crystal  case  method  remark  result
(0001) surface of β-Si₃N₄ with NH₂ and NH coverages of 6.0 and 6.0 nm⁻²  C atom (in a molecule with no bond to the surface; bonded to 2 H and 2 C) of intact adsorbed (2,4-dimethylpentadienyl)(ethylcyclopentadienyl)ruthenium, coverage 0.67 per nm²  r2SCAN on r2SCAN+rVV10 geometries  -  ground-state Bader charge of C 0.09 e; Bader charge of C with the core hole (hole charge included) -1.07 e; Bader electrons gained by the adsorbate upon core-hole creation (overestimates the charge transfer) 0.05
bare Cu(111)  C atom (in C4H12N2Ti; bonded to 3 H and N; C-N 1.45 Å) of the adsorbed product of the step Ti(NMe2)3* → Ti(NMe2)2* + NMe2* (earlier: Ti(NMe2)4 dissociates at its bond to NMe2), coverage 1.14 per nm²  r2SCAN on r2SCAN+rVV10 geometries  the product may have lower forms  ground-state Bader charge of C 0.29 e; Bader charge of C with the core hole (hole charge included) -0.79 e; Bader electrons gained by the adsorbate upon core-hole creation (overestimates the charge transfer) 0.77
amorphous HfO₂ bearing 6.7 OH groups per square nanometer  C atom (in C2H6ClSi; bonded to 3 H and Si; one of 2 alike) of reacted SiMe2Cl2 (split into C2H6ClSi (on O) and Cl (on Hf)), coverage 0.84 per nm²  r2SCAN on r2SCAN+rVV10 geometries  one small patch, and a learned potential made the glass; other products may be lower  ground-state Bader charge of C -0.76 e; Bader charge of C with the core hole (hole charge included) -1.42 e; Bader electrons gained by the adsorbate upon core-hole creation (overestimates the charge transfer) 0.10
amorphous Al₂O₃ bearing 7.2 OH groups per square nanometer  C atom (bonded to H and 2 C; C-C 1.41 Å; one of 3 alike) of adsorbed MgCp2 (with a ligand detached from its metal), coverage 0.90 per nm²  r2SCAN on r2SCAN+rVV10 geometries  one small patch, and a learned potential made the glass; the surface is metastable, as it has a lower form; partly dissociated, with a bond stretched by over 18%; a bond of the surface opens  ground-state Bader charge of C 0.01 e; Bader charge of C with the core hole (hole charge included) -1.24 e; Bader electrons gained by the adsorbate upon core-hole creation (overestimates the charge transfer) 0.11; range (max − min) of C 1s shifts over like atoms in the initial-state approximation 0.14 eV
hydroxylated monoclinic ZrO₂(001) surface (7.5 bridging OH/nm²)  C atom (in C12H29N3Ta; bonded to 3 H and C; one of 7 alike) of the adsorbed product of the step O-H* + Ta(NtBu)(NEt2)3 → O-Ta(NtBu)(NEt2)2* + HNEt2, coverage 0.93 per nm²  r2SCAN on r2SCAN+rVV10 geometries  the product may have lower forms  ground-state Bader charge of C -0.04 e; Bader charge of C with the core hole (hole charge included) -1.11 e; Bader electrons gained by the adsorbate upon core-hole creation (overestimates the charge transfer) 0.15; range (max − min) of C 1s shifts over like atoms in the initial-state approximation 0.54 eV
clean Si(100)-p(2×2) with buckled dimers  C atom (in C12H29N3Ta; bonded to 2 H, N and C; one of 4 alike) of reacted Ta(NtBu)(NEt2)3 (split into C12H29N3Ta (on Si) and C4H10N (on Si)), coverage 0.42 per nm²  r2SCAN on r2SCAN+rVV10 geometries  other products may be lower  ground-state Bader charge of C 0.36 e; Bader charge of C with the core hole (hole charge included) -0.76 e; Bader electrons gained by the adsorbate upon core-hole creation (overestimates the charge transfer) 0.32; range (max − min) of C 1s shifts over like atoms in the initial-state approximation 0.36 eV
fluorinated wurtzite ZnO(10-10), with 11.9 F per nm²  C atom (bonded to 2 H, C and S) of intact adsorbed EtSH, coverage 0.75 per nm²  r2SCAN on r2SCAN+rVV10 geometries  the surface is metastable, as it has a lower form; a bond of the surface opens  ground-state Bader charge of C -0.08 e; Bader charge of C with the core hole (hole charge included) -1.09 e; Bader electrons gained by the adsorbate upon core-hole creation (overestimates the charge transfer) 0.13
pristine Mo(110)  C atom (bonded to 3 H and C; C-C 1.51 Å; one of 3 alike) of intact adsorbed Hf(OEt)4, coverage 0.65 per nm²  r2SCAN on r2SCAN+rVV10 geometries  a charge-transfer final state, so the main line may lie higher  Bader charge of C with the core hole (hole charge included) -1.09 e; Bader electrons gained by the adsorbate upon core-hole creation (overestimates the charge transfer) 0.49